Calculated properties

amorphous indium gallium zinc oxide with an atomic ratio of In:Ga:Zn = 1:1:4, In atom (bonded to 5 O and 1 H; to 5 O without the defect; 1.91 Å from the defect) at interstitial H (charge -1; as H on metal; nearest metals Zn at 1.9 Å, In at 1.9 Å, Zn at 2.2 Å, Zn at 2.5 Å and Zn at 3.2 Å) by HSE06 on r2SCAN geometries (remark: such values missed their lab check, which had only other elements; a learned potential made the glass; usually not the lowest form at this charge; includes a lasting rearrangement of the glass) => ¹¹⁵In quadrupolar coupling constant C_Q 301 MHz
amorphous Ga-Zn oxide (Ga:Zn = 1:2), O atom (bonded to 1 Ga and 3 Zn; 2.76 Å from the defect) at an O vacancy (charge 0; the missing O was bonded to 2 Ga and 2 Zn; nearest metals Ga at 1.5 Å, Zn at 1.5 Å, Ga at 1.9 Å, Zn at 2.9 Å and Ga at 3.5 Å) by HSE06 on r2SCAN geometries (remark: such values missed their lab check; a learned potential made the glass; the sign means little, as η is near 1) => C_Q (e²qQ/h) of ¹⁷O -1.48 MHz
reaction Ru(C2H5)Cp(CO)2* → Ru(C2H5)(CO)2* + (Cp)* on Ru(10-15) precovered with 8.9 NH per nm², lateral cell area: 1.69 nm² by RPBE//rev-vdW-DF2 (remark: the barrier may be too high, as the path starts above the reactants' lowest state; only an estimate, as no saddle converged) => apparent activation barrier, referenced to the gas-phase reactant 3.28 eV
InAs, Cu interstitial defect, q = +1 by HSE06 (partly with r2SCAN force constants) + T-matrix (remark: not checked against measurements; the defect's scattering is probably a little low; a charged defect's resonance can depend on the cell's size; rough, as an atom is too loosely held to be harmonic) => lowest phonon scattering resonance frequency (sharp or broad) from phase-shift analysis 0.55 THz
cubic-derived (Fm-3m) HfO2 (111) film with 5 layers of metal ions and vacuum on both sides, after replacement of 2 O with 2 NH per 44 Å² on each of the two surfaces by r2SCAN+rVV10 (remark: not checked against measurements; the film left that phase as it relaxed, and what it became depends on the search) => surface excess stress per side of the slab, parallel to the 7.13 Å cell axis (negative if compressive) 4.05 N/m, excess stress per surface transverse to the 7.13 Å cell edge (positive values tensile) 4.83 N/m, unsigned excess shear stress τ per film face along the cell's 7.13 Å side 0.68 N/m
Si, substitutional Bi complexed with substitutional C, charge 0, spin 1/2, about C3v symmetry, nucleus: Si with 4 Si at 2.35 to 2.36 Å, 3.45 Å from the atom with the most spin, mean of 3 alike by DD-PBE0 on HSE06 geometries => spin density integrated over the atom's Voronoi cell 0.013 electrons
Ge(111), with one F on each top Ge atom, etch step (*Ge)GeF3 + H2O(g) → *GeH + GeF3(OH)(g) (H2O breaking the last Ge-Ge back bond; once the site has reacted with 2 F2), 1.25 nm² cell by rev-vdW-DF2//r2SCAN+rVV10 (remark: not checked against measurements; an adsorbed atom starts beneath the surface; may include the relief of strain in an etched pit; other bonds change too) => ΣE(isolated products) − ΣE(isolated reactants) 0.13 eV, adsorbed product complex energy with respect to the isolated reactants -0.44 eV, desorption energy E_des of the volatile product 0.57 eV
gaseous Cr(C2H4)(CO)4, name: tetracarbonyl(ethylene)chromium by binary-encounter-Bethe (BEB) theory on G0W0 levels//ωB97X-D3(BJ) (remark: not checked against measurements) => total electron ionization (EI) cross-section maximum 22.1 Å², electron kinetic energy at the ionisation cross-section peak (E_peak) 88 eV